Simulation summary

DFT-HSE06 gives SrCa2I6 (space group P-6, hexagonal) (remark: doubtful: it includes the strain energy of another functional's geometry) a ΔE_mix vs. P-62m SrI2 and P-62m CaI2 of -1.727 meV per atom.